Simulation summary

Crystal & Symmetry & System & Functional & Remark & Result \\
\hline
Mg4TeSe3 & R3m & interstitial Se & r2SCAN+rVV10 with HSE06 band edges & further charges may be stable & no. of unpaired e⁻ (charge 0) 0.00; no. of unpaired e⁻ (charge -1) 1; no. of unpaired e⁻ (charge -2) 0.00 \\
C$_{12}$H$_{22}$CaO$_{14}$ (101) surface & C2, monoclinic & outermost layer H (out of HO$_{2}$), subsurface O, H, 2 H, 2 O (out of HO$_{2}$) and H, from the bulk band edges & r2SCAN+rVV10 & - & electron affinity 1.56 eV \\
wurtzite GaN & P6$_{3}$mc, hexagonal & substitutional In impurity at the Ga site adjacent to a N self-interstitial (In$_{\mathrm{Ga}}$–N$_{\mathrm{i}}$) & hybrid DFT (HSE06) & In_Ga–N_i(-1) is lower with its parts further apart & pair binding energy ((In$_{\mathrm{Ga}}$-N$_{\mathrm{i}}$)$^{-}$ formed from In$_{\mathrm{Ga}}^{0}$ + N$_{\mathrm{i}}^{-}$, isolated defects minus complex) -0.28 eV \\
Sr2P6O17 & P21 & Sr vacancy, site 2a at 0.19 0 0.38, in the growth that favours it most & r2SCAN with HSE06 band edges & - & formation energy (charge 0, Fermi level at VBM) 4.30 eV; formation energy (charge -1, Fermi level at VBM) 4.72 eV; formation energy (charge -2, Fermi level at VBM) 7.64 eV \\